Crystal & Space group & Method & Remark & E_form [eV atom⁻¹] \\
\hline
W2IrNi & Pmm2, orthorhombic & DFT-PBEsol & doubtful: it includes the strain energy of another functional's geometry & -0.13 \\